With DFT-LDA, we obtain for neutral interstitial H in trigonal MoSe2TaTe2 (P3m1, trigonal) (24-atom supercell, referenced to the pure elements) (remark: doubtful: it includes the strain energy of another functional's geometry) a formation energy E_f of -1.15 eV.